{"formula": "(110)-oriented tetragonal NiZn surface", "case": "11.3 Å film", "xc": "DFT-PBEsol", "mean distance to the nearest neighbour [Å]": 2.453, "distance between the film's outermost nuclei [Å]": 9.611, "shortest distance between two atoms [Å]": 2.403}
{"formula": "ordered Sn0.5Ge0.5SSe", "sg": "C2/m, no. 12", "case": "freestanding sheet, 2 layers", "xc": "r²SCAN+D3(BJ)", "mean distance to the nearest neighbour [Å]": 2.513, "height between the outermost atoms [Å]": 9.323, "mean spacing of the layers [Å]": 6.152}
{"formula": "(010)-oriented ordered PbS0.5Se0.5 surface", "sg": "C2/m, no. 12", "case": "4.2 Å film", "xc": "DFT (LDA)", "mean distance to the nearest neighbour [Å]": 2.715, "distance between the film's outermost nuclei [Å]": 2.360, "shortest distance between two atoms [Å]": 2.670}
{"formula": "(100)-oriented ε-Ag3Sn surface", "case": "7.2 Å film", "xc": "DFT-PBEsol", "mean distance to the nearest neighbour [Å]": 2.913, "distance between the film's outermost nuclei [Å]": 5.047, "shortest distance between two atoms [Å]": 2.850}
{"formula": "(110)-oriented Heusler Co2MnSi surface", "case": "7.9 Å film", "xc": "DFT-PBEsol", "mean distance to the nearest neighbour [Å]": 2.350, "distance between the film's outermost nuclei [Å]": 6.117, "shortest distance between two atoms [Å]": 2.290}
{"formula": "(10-10)-oriented wurtzite indium(III) arsenide surface", "sg": "P63mc, no. 186", "case": "18.7 Å film", "xc": "DFT-PBEsol", "mean distance to the nearest neighbour [Å]": 2.615, "distance between the film's outermost nuclei [Å]": 16.70, "shortest distance between two atoms [Å]": 2.550}
{"formula": "CoPI", "sg": "Pca21, no. 29", "case": "freestanding sheet, 1 layer", "xc": "rev-vdW-DF2", "remark": "doubtful: the cells may differ in a second way, such as a distortion that only some of them made, so their differences needn't come from the stated change", "mean distance to the nearest neighbour [Å]": 2.243, "lattice constant a [Å]": 5.453, "lattice constant b [Å]": 6.051}
{"formula": "(010)-oriented TiIrSi2 surface", "sg": "Pmc21, no. 26", "case": "13.9 Å film", "xc": "DFT-r2SCAN", "mean distance to the nearest neighbour [Å]": 2.396, "distance between the film's outermost nuclei [Å]": 13.41, "shortest distance between two atoms [Å]": 2.308}
{"formula": "(11-20)-oriented InBP2 surface", "sg": "R3m, no. 160", "case": "7.2 Å film", "xc": "DFT (LDA)", "mean distance to the nearest neighbour [Å]": 2.067, "distance between the film's outermost nuclei [Å]": 6.483, "shortest distance between two atoms [Å]": 1.903}
{"formula": "(010)-oriented β-gold monoselenide surface", "case": "3.7 Å film", "xc": "DFT-PBEsol", "mean distance to the nearest neighbour [Å]": 2.420, "distance between the film's outermost nuclei [Å]": 2.925, "shortest distance between two atoms [Å]": 2.406}
{"formula": "(100)-oriented CaMnBi2 surface", "sg": "P4/nmm, no. 129", "case": "4.6 Å film", "xc": "DFT-PBE", "remark": "not the ground state", "mean distance to the nearest neighbour [Å]": 2.937, "distance between the film's outermost nuclei [Å]": 4.053, "shortest distance between two atoms [Å]": 2.735}
{"formula": "(010)-oriented ordered NiGe0.5Si0.5 surface", "sg": "Pmc21, no. 26", "case": "11.2 Å film", "xc": "DFT-PBEsol", "mean distance to the nearest neighbour [Å]": 2.283, "distance between the film's outermost nuclei [Å]": 9.806, "shortest distance between two atoms [Å]": 2.218}
{"formula": "(110)-oriented C1b MnPtSb surface", "case": "10.9 Å film", "xc": "DFT-PBEsol", "mean distance to the nearest neighbour [Å]": 2.606, "distance between the film's outermost nuclei [Å]": 9.054, "shortest distance between two atoms [Å]": 2.503}
{"formula": "GaBP2", "sg": "P3m1", "case": "(11-20) surface, 5.2 Å film", "xc": "DFT-PBEsol", "mean distance to the nearest neighbour [Å]": 2.026, "distance between the film's outermost nuclei [Å]": 4.052, "shortest distance between two atoms [Å]": 1.895}
{"formula": "chromium trifluoride (CrF3)", "sg": "R-3c, no. 167", "case": "(10-10)-oriented surface, 5.7 Å film", "xc": "DFT-PBEsol", "mean distance to the nearest neighbour [Å]": 1.812, "distance between the film's outermost nuclei [Å]": 6.064, "shortest distance between two atoms [Å]": 1.735}
{"formula": "(11-20)-oriented Pb4SnS2Te3 surface", "sg": "R-3m, no. 166", "case": "6.6 Å film", "xc": "DFT-r2SCAN", "mean distance to the nearest neighbour [Å]": 2.875, "distance between the film's outermost nuclei [Å]": 4.685, "shortest distance between two atoms [Å]": 2.514}
{"formula": "zinc germanium dinitride (ZnGeN2)", "sg": "R3m, no. 160", "case": "(11-20)-oriented surface, 6.4 Å film", "xc": "DFT-PBEsol", "mean distance to the nearest neighbour [Å]": 1.838, "distance between the film's outermost nuclei [Å]": 5.316, "shortest distance between two atoms [Å]": 1.746}
{"formula": "(100)-oriented Cd2ZnS2Se surface", "sg": "Imm2, no. 44", "case": "4.1 Å film", "xc": "DFT-PBEsol", "mean distance to the nearest neighbour [Å]": 2.340, "distance between the film's outermost nuclei [Å]": 2.741, "shortest distance between two atoms [Å]": 2.261}
{"formula": "(10-10)-oriented LuY surface", "sg": "R-3m, no. 166", "case": "5.0 Å film", "xc": "DFT-PBEsol", "mean distance to the nearest neighbour [Å]": 3.218, "distance between the film's outermost nuclei [Å]": 3.462, "shortest distance between two atoms [Å]": 3.184}
{"formula": "(100)-oriented In2S2Se surface", "sg": "C2, no. 5", "case": "9.9 Å film", "xc": "DFT-PBE", "mean distance to the nearest neighbour [Å]": 2.545, "distance between the film's outermost nuclei [Å]": 8.251, "shortest distance between two atoms [Å]": 2.490}
{"formula": "(100)-oriented ordered Ti0.5Zr0.5O2 surface", "sg": "P-421m, no. 113", "case": "4.8 Å film", "xc": "DFT-PBE", "mean distance to the nearest neighbour [Å]": 1.872, "distance between the film's outermost nuclei [Å]": 4.330, "shortest distance between two atoms [Å]": 1.821}
{"formula": "(010)-oriented ordered CoAs0.5Sb0.5 surface", "sg": "Cm, no. 8", "case": "5.5 Å film", "xc": "DFT-PBEsol", "mean distance to the nearest neighbour [Å]": 2.312, "distance between the film's outermost nuclei [Å]": 3.769, "shortest distance between two atoms [Å]": 2.223}
{"formula": "(11-20)-oriented ordered Cd0.5Hg0.5S0.5Se0.5 surface", "sg": "R3m, no. 160", "case": "8.6 Å film", "xc": "DFT-PBE", "mean distance to the nearest neighbour [Å]": 2.546, "distance between the film's outermost nuclei [Å]": 7.030, "shortest distance between two atoms [Å]": 2.503}
{"formula": "Y2ScAlN4", "sg": "R3m", "case": "(11-20) surface, 8.2 Å film", "xc": "DFT-PBE", "mean distance to the nearest neighbour [Å]": 2.130, "distance between the film's outermost nuclei [Å]": 6.919, "shortest distance between two atoms [Å]": 1.895}